r2SCAN+rVV10//rev-vdW-DF2 predicts that NCCN adsorbed on the Mo (110) facet (remark: the same calculation in rev-vdW-DF2 missed its lab check) has an E_form (ref. NH3(g), CH4(g), H2(g)) of 2.25 eV.

r2SCAN+rVV10//rev-vdW-DF2 gives loss of one I atom from adsorbed SiBr2I2 to the surface, forming SiBr2I* and I*, on Si-terminated Mo3Si(110) (remark: the same calculation in rev-vdW-DF2 missed its lab check; the barrier may be too low, as DFT didn't follow the whole path; the saddle is mainly another motion than the bond's breaking) an Ea from the adsorbed reactant of 0.26 eV and an Ea,app (from the gas-phase reactant) of -1.98 eV.

PBEsol gives Zn at the Σ13 (31-40)[0001] symmetric tilt grain boundary in hcp Ru (one solute atom per 0.83 nm²) (remark: only its sign in r2SCAN was checked against measurements) a Rice-Wang change in work of separation per solute atom, solute at its most stable site on either fracture surface (negative if embrittling) of -1.28 eV.

ωB97M-V/SMD//B3LYP-D4 predicts that SiF3–SiH3 in aqueous solution (before any attack on the bond shown by the dash) has a Si(central)–Si(leaving) Wiberg index of 0.93, an intrinsic atomic orbital (IAO) charge on the Si center of 1.70 e, an intrinsic atomic orbital (IAO) charge of the departing silicon of 0.36 e, an ε_HOMO of -11.341 eV and an orbital energy of the possibly diffuse LUMO of 0.839 eV.

RPA@PBEsol//r2SCAN+rVV10 gives SiMe3(NMe2) adsorbed on TiN(111), with a full layer of O in the places of the next N, and H on one O in three (coverage 1.08 per nm², intact) (remark: not checked against measurements; an idealized termination) an adsorption energy E_ads (negative = exothermic) of -1.01 eV.

rev-vdW-DF2//r2SCAN+rVV10 predicts that the reaction MoOCl4 → MoOCl3* + Cl* at a full inhibitor layer of butylphosphonic acid (bound by BuPO3H2 → PC4H10O3* + ½ H2; 5.4 per nm²) on clean W(110) surface (1.48 nm² cell) (remark: not checked against measurements; the inhibitors move aside, over an unknown barrier; the top may be a constrained point on the way into the layer) has a transition-state level, with the zero of energy at the separated reactants of -0.44 eV.

ωB97X-D3(BJ) gives gaseous GeCl3Br⁻ (doublet, anion of: bromotrichlorogermane) a maximum Hirshfeld net spin (α − β) at any one chlorine centre of 0.21 and a Hirshfeld Nα − Nβ for the Br atom of 0.30.

ωB97X-D3(BJ) predicts that gaseous InMe(tBu)⁻ (singlet, anion of: (tert-butyl)(methyl)indium) has a Hirshfeld charge on In of -0.11 e, a Hirshfeld charge on the CH₃ ligand of -0.40 e and a sum of Hirshfeld atomic charges over the CMe₃ group of -0.49 e.

transition-state theory on rev-vdW-DF2//r2SCAN+rVV10 gives Mo(C6H6)2 adsorbed on a full inhibitor layer of acetic acid (bound by AcOH + NH2* → C2H3O2* + NH3; 4.3 per nm²) on amorphous Si3N4 with 4.3 NH2 and 4.3 NH per nm² (1.16 nm² cell, gas at 10 Pa) (remark: not checked against measurements; a structure isn't fully relaxed; one patch of a glass that a learned potential made; the slab has a lower form; with estimated vibrations) a log10(θ) at adsorption-desorption equilibrium for the intact molecule, 250 °C, reactions ignored of -7.3.

r2SCAN on r2SCAN+rVV10 geometries gives one CH4 molecule in amorphous SiO2 structure of typical density obtained via bond-switching moves (remark: not checked against measurements; the glass is a bond-switching model) a median lowest-site insertion energy E_ins (5 cells, free-gas reference, negative = bound) of -0.05 eV.

PBE0-D3(BJ)//ωB97X-D3(BJ) gives the gas-phase dissociation BMe(OtBu) → B(OtBu) + CH3 (remark: not checked against measurements) a bond strength (BDE, 0 K) of 2.56 eV.

PBEsol gives anatase TiO2 with 5 Ge for Ti in 8 formula units (one quasi-random cell, stress-free, space group P2, the ideal anatase cell's axes a ≤ b) (remark: not checked against measurements; includes local shifts around the defects) a mean polar off-centring of titanium along the a axis of 0.002 Å, an average polar displacement of Ti along b of 0.002 Å, a mean polar off-centring of titanium along the c axis of 0.000 Å and an ionic dipole moment per unit volume from formal charges of 0.0 μC/cm2.

r2SCAN on rescaled RPBE geometries gives C at an interstitial site (C_i) in Fe (Im-3m) (ferromagnetic, most stable site, C next to 6 Fe, C taken from CH4 with release of H2) (remark: the same calculation in RPBE missed its lab check on heats of solution; this functional tends to overestimate metals' moments) a dissolution energy neglecting zero-point vibrations of 1.84 eV and a solution energy including RPBE zero-point energy of 1.28 eV.

r2SCAN on r2SCAN+rVV10 geometries predicts that one Kr atom in 7 at.% F-doped silica glass (SiOF) modeled as Si36F8O68 (at one cell's lowest site, centred 3.07 Å from the nearest atom of the undisturbed glass, closest contact Kr to F 3.13 Å) (remark: not checked against measurements; the glass is a bond-switching model) has an incorporation energy E_inc (free-gas reference, negative means bound) of -0.06 eV.

rev-vdW-DF2 predicts that the reaction 31 NiCp(NO)(g) + 6 Si2Cl6(g) + 67/2 H2(g) → Ni31Si12(s) + 31 CpH(g) + 31 NO(g) + 36 HCl(g) (remark: this method missed its lab check, putting depositions too far uphill) has a ΔE_rxn (electronic) of 37.05 eV, a reaction free energy at 200 °C with each gas at 1 bar of 14.22 eV, a reaction free energy at 300 °C with each gas at 1 bar of 9.38 eV and a reaction free energy at 400 °C with each gas at 1 bar of 4.68 eV.

one-shot HSE06 on r2SCAN+rVV10 orbitals and geometries gives a freestanding Hf0.5Zr0.5O2 membrane with (001) faces and 3 cation layers, derived from the polar oIII polymorph (Pca2_1) (polar axis c, Hf and Zr in alternate planes, with 1 × (F⁻ added on the positive face and O replaced by F on the negative face) per 26 Å² cell) (remark: this method missed its lab check; the k-mesh can miss a band edge) an ionisation energy I from bulk Ev at the surface with positive bound charge of 7.58 eV and an ionisation energy from the bulk band edge (polarisation's negative face) of 8.91 eV.

r2SCAN+rVV10 on rescaled rev-vdW-DF2 geometries predicts that B in place of one Cu atom 1.2 Å below the Cu(110) surface (B relaxes off the site) (remark: the same calculation in rev-vdW-DF2 missed its lab check on pure metals; a whole plane shifted sideways, so it may depend on the slab's size) has a substitution energy of B for Cu (B referenced to gas-phase BH3 minus 3/2 H2, Cu to solid Cu) of 0.30 eV.

RPBE on rescaled rev-vdW-DF2 geometries gives a substitutional Ni atom in the top layer of Rh(100) (remark: the same calculation in rev-vdW-DF2 missed its lab check on pure metals; run without spin, though it may be magnetic) a Ni-for-Rh replacement energy (reference states: ferromagnetic solid for Ni, elemental solid for Rh) of -0.01 eV and an energy change on moving the impurity to this site from an equivalent site 3.7 Å below the surface of -0.22 eV.

r2SCAN predicts that an O atom (neighbours Ga at 1.82 Å (which has 4 O), In at 2.11 Å (6 O), In at 2.14 Å (5 O); 3.94 Å from the defect) at interstitial H (charge -1; as H on metal; nearest metals In at 1.8 Å, Ga at 2.3 Å, Ga at 2.9 Å, In at 3.0 Å and Ga at 3.2 Å) in amorphous In-Ga oxide (In:Ga = 1:1) (remark: not checked against measurements; a learned potential made the glass; usually not the lowest form at this charge; without the cell's charged background, about 0.2 eV higher per unit of positive charge; with the core hole its sign may differ) has an O 1s binding energy shift without final-state effects, relative to the O average in the defect-free film of -0.32 eV and a change in the atom's initial-state O 1s binding energy on introducing the defect of -0.49 eV.

HSE06 on r2SCAN geometries gives an O atom (bonded to 2 In and 1 Ga; 3.51 Å from the defect) at an O vacancy (charge +2; the missing O was bonded to 4 In; nearest metals In at 2.1 Å, In at 2.5 Å, In at 2.6 Å, In at 2.7 Å and Zn at 3.6 Å) in amorphous In-Ga-Zn oxide (In:Ga:Zn = 2:1:1) (remark: such values missed their lab check; a learned potential made the glass) a C_Q(¹⁷O) of 3.86 MHz.

a collision-limit estimate on r2SCAN-D4//PBE0-D3(BJ) predicts that the gas-phase reaction Mg(NCO)2 → Mg(NCO) + NCO (remark: not checked against measurements) has an upper-limit estimate of log10(k∞ / s⁻¹) at T = 200 °C of -30.2, an upper-limit estimate of log10(k∞ / s⁻¹) at T = 300 °C of -21.7 and an upper-limit estimate of log10(k∞ / s⁻¹) at T = 400 °C of -15.7.

r2SCAN-D4//ωB97X-D3(BJ) gives the process GeCl(OH)3(g) + e⁻ → Ge(OH)3(g) + Cl⁺(g) + 2e⁻ (remark: not checked against measurements) a thermodynamic threshold energy at 0 K of 17.05 eV.

ωB97M(2)//PBE0-D3(BJ) predicts that the gas-phase reaction ReCl → Re + Cl (remark: a ground state's spin is unsure) has an enthalpy of bond dissociation at 298 K of 305.8 kJ mol⁻¹.

r2SCAN predicts that an O atom (bonded to 1 In and 3 Zn; 3.43 Å from the defect) at an O vacancy (charge +2; the missing O was bonded to 3 In and 1 Zn; nearest metals In at 2.2 Å, Zn at 2.3 Å, In at 2.4 Å, In at 2.6 Å and Ga at 3.1 Å) in glassy InGaZnO4 (remark: not checked against measurements; a learned potential made the glass; without the cell's charged background, about 0.2 eV higher per unit of positive charge; with the core hole its sign may differ) has an O 1s binding energy shift without final-state effects, relative to the O average in the defect-free film of 0.16 eV and a change in the atom's initial-state O 1s binding energy on introducing the defect of 0.14 eV.

CCSD(T)//ωB97X-D3(BJ) predicts that the gas-phase dissociation GaH(OMe) → GaH + OCH3 (remark: not checked against measurements) has a bond strength (BDE, 0 K) of 2.36 eV.

PBE0-D3(BJ) on r2SCAN+rVV10 geometries gives one triplet O2 molecule in phosphorus-doped oxide (PSG) with 1 P per 8 Si (Si32P4O74 cell) (at one cell's lowest site, centred 3.21 Å from the nearest atom of the undisturbed glass, closest contact O to O 3.22 Å) (remark: not checked against measurements; the glass is a bond-switching model; the search can miss sites where the gas takes an electron or reacts) an incorporation energy E_inc (free-gas reference, negative means bound) of -0.27 eV.

transition-state theory on r2SCAN+rVV10 predicts that the reaction GeH3CH3(g) → GeH2CH3* + H* (dissociative adsorption) at two neighbouring rebonded atoms at a step's foot (bare Si and bare Si) on 2×1-reconstructed Si(001) with rebonded SB steps, otherwise H-terminated (4.73 nm² cell) (remark: this method missed its lab check on barriers) has a log10 of the rate constant in s⁻¹ from the adsorbed state at 800 °C of 12.0 and a log10 of the rate constant in s⁻¹ from the adsorbed state at 1000 °C of 12.1.

r2SCAN predicts that a Ga atom (bonded to 4 O; 2.42 Å from the defect) at interstitial H (charge +1; as a hydroxyl; nearest metals Ga at 2.4 Å, Ga at 2.4 Å, In at 2.9 Å, In at 3.1 Å and Ga at 3.1 Å) in a-InGaZnO (In:Ga:Zn = 2:2:1) (remark: not checked against measurements; a learned potential made the glass; without the cell's charged background, about 0.2 eV higher per unit of positive charge; with the core hole its sign may differ) has a Ga 1s binding energy shift without final-state effects, relative to the Ga average in the defect-free film of 0.42 eV and a change in the atom's initial-state Ga 1s binding energy on introducing the defect of 0.38 eV.

PBE0-D3(BJ)//ωB97X-D3(BJ) gives the gas-phase formation of GeHCl3 and Al(CH3)2Cl from GeCl4 and AlH(CH3)2 via ligand exchange (remark: not checked against measurements) a ΔH of reaction at 298 K of -113.2 kJ mol⁻¹.

PBEsol on r2SCAN+rVV10 geometries gives a shorted metal-ferroelectric-metal structure of Pca2_1 Hf0.5Zr0.5O2(001) with Ti-terminated TiN(111) as top and bottom electrodes (8 cation planes thick, ordered alloy, rock-salt TiN strained to fit the film, abrupt single-domain model, polarization counted from cubic fluorite, with 1 O removed for each outermost cation at its top interface, at the bottom electrode) (remark: the same calculation in r2SCAN+rVV10 missed its lab check; a band edge is near the Fermi level in r2SCAN+rVV10, so carriers may spill into the film; includes any change in the interface's bonding) a switching-induced shift of the electron injection barrier (P away from minus toward the electrode) of 0.25 eV.

r2SCAN with semicore states gives an In atom (bonded to 5 O at 2.06 to 2.23 Å) in glassy In2O3 (defect-free, quenched sample 4) (remark: such values missed their lab check, which had only other elements; a learned potential made the glass) a C_Q(¹¹⁵In) of 128 MHz.

r2SCAN+rVV10 predicts that wurtzite GaN containing 4.17 at.% lanthanum relative to total cations (stress-free, one quasi-random Ga46La2N48 cell, uniform polarization reversal through the layered hexagonal structure) has a volume per cation site at the transition state of 22.99 Å³, a c/a (TS) of 1.426 and a calculated bandgap (at the transition state) of 1.7 eV.